Simulation summary

Task: estimate the MACE-MPA-0 (machine-learned potential) result for Zn<sub>3</sub>PbHg<sub>2</sub>S<sub>6</sub> (P1, no. 1).
Answer: bulk modulus B 49 GPa

Task: estimate the SevenNet-0 (machine-learned potential) result for HfFeSb (P63mc).
Answer: bulk modulus B 130 GPa